Calculated properties

surface decomposition of SiHCl3* to SiCl3* + H* on the Si termination of CoSi2(111) by harmonic transition-state theory on optB88-vdW//rev-vdW-DF2 (remark: the same calculation in rev-vdW-DF2 missed its lab check on barriers) → 200 °C forward rate constant, log10(k/s⁻¹) 5.7, 300 °C forward rate constant, log10(k/s⁻¹) 6.9, 400 °C forward rate constant, log10(k/s⁻¹) 7.7, base-10 logarithm of the per-site reverse rate constant in s⁻¹ at 300 °C and unit coverages -0.2, log10 of the fraction of gas-phase collisions with the surface that lead to reaction at 300 °C -5.1
clean W(110), bis(tert-butylimido)bis(dimethylamido)molybdenum adsorbed on a full inhibitor layer of trimethoxy(propyl)silane (bound by Si(nPr)(OMe)3 → SiC5H13O2* + CH2O* + ½ H2; 2.0 per nm²), less one molecule per cell,, 1.48 nm² cell by r2SCAN+rVV10 (remark: the reference layer relaxed to a lower form) → shortest distance from the molecule's N to the surface's W 2.03 angstrom, height of the precursor's Mo relative to the undisturbed layer's topmost non-H atom -2.6 angstrom, net Bader charge on the adsorbed molecule -0.82 e
beta-Ga2O3 (space group C2/m), (V_O + V_O) complex, on the O site with 3 Ga neighbours at a mean 1.91 Å and the O site with 3 Ga neighbours at a mean 1.87 Å, net spin 1 μB at charge +3 and 0 μB at charge +2, in a metastable form at charge +3 by DD-r2SCAN (remark: one charge is never the lowest (negative U); the pair isn't bound at some charges; such values missed their lab check) → emission FWHM at 0 K for electron capture in charge state +3 0.54 eV
initially clean amorphous InGaZnO4 with 7.7 O atoms per nm² each replaced by 2 F, 1.16 nm² cell by HSE06//r2SCAN+rVV10 (remark: a rebuilt layer, which a real surface needn't reach; one patch of a glass that a learned potential made) → valence band maximum of the slab's upper half relative to vacuum -9.29 eV, vacuum-referenced CBM projected on the upper half of the slab -4.71 eV
vacuum-separated HfO2 (111) slab containing 5 cation planes and constructed from the non-centrosymmetric orthorhombic structure (space group Pca2_1), polar axis c, with 3 H2O taken up on each face and 1 × (H⁺ taken off on the positive face and H⁺ added on the negative face) per 45 Å² cell by r2SCAN+rVV10 (remark: not checked against measurements) → tensile surface stress along the 7.11 Å in-plane lattice vector (compression negative) 0.82 N/m, surface stress f⊥ (perpendicular to the 7.11 Å cell edge, positive for tension) 1.02 N/m, magnitude of the shear component of the surface stress along the 7.11 Å axis 0.12 N/m
ScAl3 (space group Pm-3m), Fe_Sc by r²SCAN (remark: not checked against measurements) → formation energy relative to the most stable Fe site in the extreme Al-rich limit, where a native defect has zero formation energy 0.00 eV, formation energy relative to the most stable Fe site in the extreme Sc-rich limit, where a native defect has zero formation energy 2.82 eV, formation energy relative to the most stable Fe site, at the midpoint of the chemical potential range 1.09 eV
SiHN(CH3)2* dissociation to SiN(CH3)2* + H* at the (110) surface of molybdenum by harmonic transition-state theory on rev-vdW-DF2 (remark: this method missed its lab check on barriers) → 200 °C forward rate constant, log10(k/s⁻¹) 13.0, 300 °C forward rate constant, log10(k/s⁻¹) 13.0, 400 °C forward rate constant, log10(k/s⁻¹) 13.0, base-10 logarithm of the per-site reverse rate constant in s⁻¹ at 300 °C and unit coverages 9.5
β-Si3N4 (0001) facet capped with 6.0 F and 6.0 NH per nm² and further modified by swapping out single N atoms for 3 F each at a density of 0.7 swaps per nm², reaction N(surface) + 3 HF(g) → 3 F(surface) + NH3(g), 1.50 nm² cell by RPBE//r2SCAN+rVV10 (remark: not checked against measurements; a rebuilt layer, which a real surface needn't reach) → average reaction energy from zero to this coverage -2.11 eV